ZrB2 (space group #191), structure type AlB2, shear plane (0001), shear direction [2-1-10], other σ_ij = 0 / r2SCAN (remark: past the first instability in r2SCAN) / minimum Zr–B distance at maximum stress among atoms that are neighbors in the unstrained crystal: 2.4 Å / longest Zr-B distance at maximum stress among pairs that are neighbours in the undeformed lattice: 2.98 Å / shortest B–B bond length at peak stress among bonds present in the unstrained crystal: 1.81 Å / maximum B-B distance at maximum stress among pairs that are neighbors at zero strain: 1.82 Å
wurtzite Al0.75Sc0.25N doped with 8.33% Ga on the cation sites, no applied stress, one SQS realization with cell contents Al32Sc12Ga4N48, uniformly poled (one domain) / HSE06 (remark: the same calculation in r2SCAN+rVV10 missed its lab check) / piezoelectric coefficient d33: 13.5 pm/V / piezoelectric coefficient d31: -5.1 pm/V / piezoelectric coefficient d15: -2.6 pm/V / thin-film piezoelectric coefficient d33,f along c, substrate-clamped: 8.40 pm/V
InP (space group F-43m), As on P's site at the antiphase boundary on (110), after sliding sideways from the ideal structure, charge 0 / r2SCAN / Q_Bader(As), site nearest the fault plane: -0.53 e / d_min(As–X) at the site nearest the fault plane, X = any neighboring atom: 2.332 Å / Bader charge of As far from the fault: -0.86 e / d_NN(As) far from the fault: 2.614 Å / relaxation volume at a bulk-like site far from the fault plane: 4.9 Å^3
Ru (space group #194), isolated 0.23 nm thick (10-10) slab, 2 atomic layers, Ru termination top and bottom, bulk-truncated d_12 = 0.78 Å / RPBE on rescaled r2SCAN geometries (remark: the relaxation wasn't fully converged) / Fermi-level DOS per atom: 1.42 states/(eV atom)